[DFT (r2SCAN)] cubic Pr2O3 (praseodymium sesquioxide) (Ia-3, No. 206), neutral missing O atom, O-rich: energy of formation = 6.5 eV
[DFT (r2SCAN)] orthorhombic Y3Rh3Ga8 (Immm, No. 71), neutral missing Ga atom, site 8l at 0 0.37 0.33, Ga-rich: energy of formation = 1.6 eV
[DFT (r2SCAN)] YMnSi (P4/nmm), neutral Si vacancy, Si-rich: energy of formation = 3.3 eV
[DFT (r2SCAN)] tetragonal La2MnRh3Ge4 (P-4m2, No. 115), neutral missing Rh atom, site 1c at 0.5 0.5 0.5, Rh-rich: energy of formation = 1.8 eV
[DFT (r2SCAN)] hexagonal Zr6CoIn2 (P-62m, No. 189), neutral missing Zr atom, site 3f at 0.39 0 0, Zr-rich: energy of formation = 2.4 eV
[r2SCAN+rVV10] orthorhombic Sr3SiO (Pnma, No. 62), neutral missing Si atom, Si-rich: energy of formation = 3.0 eV
[DFT (r2SCAN)] kyanite (Al2SiO5) (P-1, No. 2), neutral missing Al atom, site 2i at 0.04 0.32 0.3, Al-rich: energy of formation = 13.3 eV
[r2SCAN+U] BaV3O8 (P21/m), neutral O vacancy, site 2e at 0.17 0.25 0.07, O-rich: energy of formation = 2.9 eV
[r2SCAN+rVV10] monoclinic C6H8CdCl2N2 (P2_1/m, No. 11), neutral missing H atom, site 4f at 0.46 0.11 0.15, H-rich: energy of formation = 1.8 eV
[DFT (r2SCAN)] Heusler ScNi2Sn (Fm-3m, No. 225), neutral missing Ni atom, Ni-rich: energy of formation = 0.1 eV
[DFT (r2SCAN)] tetragonal Sr2Pt3ZnSi4 (P-4m2, No. 115), neutral missing Pt atom, site 1a at 0 0 0, Pt-rich: energy of formation = 2.0 eV
[r2SCAN+rVV10] 3R-molybdenum ditelluride, neutral missing Te atom, site 3a at 0 0 0.25, Te-rich: energy of formation = 2.8 eV